First-principles data

When Mg₃V₂O₈ (magnesium orthovanadate) (Cmce, no. 64) is calculated with HSE06 hybrid DFT, the lattice thermal conductivity along a at 300 K by the Boltzmann equation in HSE06 is 7.19 W/(m K), the lattice thermal conductivity along b at 300 K by the Boltzmann equation in HSE06 is 7.32 W/(m K), the lattice thermal conductivity along c at 300 K by the Boltzmann equation in HSE06 is 8.69 W/(m K), the free path beyond which half of the heat is carried at 300 K by the Boltzmann equation in HSE06 is 40.4 nm, the mean lattice thermal conductivity with one isotope of each element at 300 K by the Boltzmann equation in HSE06 is 7.77 W/(m K) and the share of the heat-carrying phonons' scattering that is by four-phonon collisions at 300 K by the Boltzmann equation in HSE06 is 3.9 %.
We ran PBEsol, with the gap widened to HSE06's on InS (indium monosulfide) (P6₃/mmc, no. 194) (carriers: holes) and found that its electronic permittivity with the gap widened to HSE06's is 5.6 and its static permittivity with the gap widened to HSE06's is 8.2.
We ran the Boltzmann equation for a metal (on r2SCAN's electron-phonon coupling, with PBEsol's spin-orbit correction) on C7 Re2 Sc5 (Cmmm, no. 65) and found that its mean free path of electrons at 300 K in r2SCAN, with any correction for spin-orbit coupling is 12.6 nm, its phonon-limited resistivity at 300 K is 22.83 μΩ cm, its resistivity at 300 K of a square wire 8 nm wide in r2SCAN, with any correction for spin-orbit coupling is 22.8 μΩ cm, its Drude lifetime of the electrons at 300 K in r2SCAN, with any correction for spin-orbit coupling is 25.4 fs, its ratio of the highest to the lowest resistivity by direction in r2SCAN, with any correction for spin-orbit coupling is 11.65 and its phonon-limited resistivity at 300 K along the best direction in r2SCAN, with any correction for spin-orbit coupling is 13.11 μΩ cm.
We ran r2SCAN's bands fitted to HSE06's (with spin-orbit coupling) on Zn2Sn2SbP3 (C2) and found that its band gap of the bands used, in HSE06 with spin-orbit coupling is 1.00 eV.
When TiV2O7 (Pa-3) is calculated with r2SCAN+U, the shear modulus is 38 GPa and the Young's modulus is 96 GPa.
When Mg2GeO4 (Cmc21) (gap: HSE06, wavelength: 420, thickness: 500) is calculated with r2SCAN with independent particles and HSE06's gap, at long wavelengths, the long-wave refractive index by independent particles is 1.782 and the long-wave birefringence by independent particles is 0.021. When Mg2GeO4 (spinel, Fd-3m) is measured, the refractive index is 1.768 (at 589 nm).
When Er6 Mn1 Te2 (P6̄2m, no. 189) is calculated with r2SCAN meta-GGA (remark: 4f moments left out), the net moment is 0.10 μB/atom.
We ran linear response in r2SCAN on As2 In1 Ni7 (I4/mmm, no. 139) and found that its electron-phonon coupling λ in r2SCAN, with any correction for spin-orbit coupling is 0.27.
We ran r2SCAN meta-GGA on Co4 Fe3 Ga1 (P4/mmm, no. 123) and found that its largest atomic moment is 3.07 μB, its magnetisation is 1.90 T, its size of the spin polarisation at Fermi level is 80 % and its lead of parallel spins over the best other order is 241 meV per magnetic atom.
When the (221) face of Ag2 Cd1 S1 Si1 Te3 (Cm, no. 8) is calculated with r2SCAN+rVV10, the surface energy is 0.41 J/m2.
When F3 Fe1 Li1 (Cmc2₁, no. 36) is calculated with r2SCAN+U, the density is 3.57 g/cm³ and the energy above competing phases is 24 meV/atom.
When As2 Ca1 O6 (P3̄1m, no. 162) is calculated with G0W0 from r2SCAN, the electrons' onset of fast impact ionisation by G0W0 is 13.15 eV, the calculated band gap by G0W0, as the ionisation rates use it is 6.66 eV, the holes' onset of fast impact ionisation by G0W0 is 9.2 eV and the lifetime of electrons 15 eV above the conduction bottom by G0W0 is 4.19 fs.
When Hf2TaInC2 (P63/mmc) is calculated with r2SCAN meta-GGA, the plasma energy in r2SCAN is 3.75 eV, the resistivity at 300 K of a square wire 8 nm wide in r2SCAN is 35.0 μΩ cm, the phonon-limited resistivity at 77 K by Ziman's formula is 2.57 μΩ cm, the Drude lifetime of the electrons at 300 K in r2SCAN is 19.8 fs, the rise of the phonon-limited resistivity with temperature at 300 K in r2SCAN is 0.395 % per K and the ratio of the highest to the lowest resistivity by direction in r2SCAN is 1.79.
We ran Boltzmann equation in r2SCAN on Ge1 O4 Ti1 (Cmmm, no. 65) (temperature: 300) and found that its mean lattice thermal conductivity at 300 K by the Boltzmann equation in r2SCAN is 18.99 W/(m K), its lattice thermal conductivity in its worst direction at 300 K by the Boltzmann equation in r2SCAN is 12.81 W/(m K), its ratio of the best direction's lattice thermal conductivity to the worst's at 300 K by the Boltzmann equation in r2SCAN is 2.16, its mean width of the phonons, as a share of their frequency, at 300 K by the Boltzmann equation in r2SCAN is 2.34 % and its share of the lattice thermal conductivity that is tunnelling between modes at 300 K by the Boltzmann equation in r2SCAN is 2.55 %.
We ran r2SCAN meta-GGA on Bi1 Te3 Zr4 (Pmmn, no. 59) and found that its volume is 26.8 Å³/atom.
When La5 Mg4 Na1 O24 W4 (Cm, no. 8) is calculated with r2SCAN+rVV10, the volume is 12.6 Å³/atom.
When Sr2MnZn2As2O2 (I4/mmm) is calculated with phonons alone in PBEsol, with the spins held in order, at 300 K, the phonon-limited mean free path of electrons at 300 K is 9.3 nm and the phonon-limited resistivity at 300 K is 83.86 μΩ cm.
We ran r2SCAN+rVV10 on Ba4 Ga1 I3 (C2/m, no. 12) and found that its net moment is 0.00 μB/atom.
We ran Boltzmann equation in PET-MAD, on a structure that the potential relaxed and DFT didn't on Ga2 Ge2 O7 (P1̄, no. 2) (temperature: 300) and found that its share of the lattice thermal conductivity that is tunnelling between modes at 300 K by the Boltzmann equation in a learned potential is 11.93 %, its share of the heat-carrying phonons' scattering that is by four-phonon collisions at 300 K by the Boltzmann equation in a learned potential is 6.3 %, its free path beyond which half of the heat is carried at 300 K by the Boltzmann equation in a learned potential is 22.7 nm, its lattice thermal conductivity along a at 300 K by the Boltzmann equation in a learned potential is 5.45 W/(m K), its lattice thermal conductivity along b at 300 K by the Boltzmann equation in a learned potential is 5.60 W/(m K) and its lattice thermal conductivity along c at 300 K by the Boltzmann equation in a learned potential is 3.90 W/(m K).
When Co1 Mn1 (R3̄m, no. 166) is calculated with r2SCAN meta-GGA, the bulk modulus is 131 GPa.
When Sb1 Se1 Y2 (Pmmn, no. 59) is calculated with r2SCAN meta-GGA, the energy of formation is -1.71 eV/atom.
When Ag2 Ca1 S4 Sn1 (P4̄2m, no. 111) is calculated with r2SCAN meta-GGA, the shear modulus is 11 GPa and the Young's modulus is 30 GPa.
We ran r2SCAN meta-GGA on Mo1 Ru3 (P6₃/mmc, no. 194) and found that its spread of the superconducting gap over the Fermi surface in r2SCAN, with any correction for spin-orbit coupling is 44 %, its London penetration depth without defects in r2SCAN, with any correction for spin-orbit coupling is 43 nm, its coherence length without defects in r2SCAN, with any correction for spin-orbit coupling is 42 nm, its product of λ and the phonons' mean square energy in r2SCAN, with any correction for spin-orbit coupling is 349 meV², its logarithmic mean energy of the phonons that couple in r2SCAN, with any correction for spin-orbit coupling is 20.3 meV and its depairing current density without defects is 130 MA/cm².
We ran r2SCAN+rVV10 on F1 Na1 O4 S1 Zn1 (C2/c, no. 15) and found that its volume is 11.3 Å³/atom.